rev-vdW-DF2 with spin-orbit coupling predicts that 6-layer MoS2 with stacking order AbA-CaC-AbA-BcB-CaC-AbA (anion positions in capital letters, lowest atomic plane first) (remark: not checked against measurements) has a contribution of layer 6 from the bottom to the valence band maximum of 18 %, a conduction band minimum at 0.56 of the way along Γ–K relative to the top vacuum level of -4.798 eV, a fraction of the CBM probability density in layer 1 from the bottom of 14 %, a fraction of the CBM probability density in layer 2 from the bottom of 43 %, a fraction of the CBM probability density in layer 3 from the bottom of 29 % and a fraction of the CBM probability density in layer 4 from the bottom of 11 %.